DFT results

1. MgGe2Br6 (P-3m1, trigonal): rVV10 elastic constant C13 11.29 GPa, elastic constant C33 27.94 GPa, elastic constant C44 6.04 GPa, Poisson's ratio (Hill average) 0.298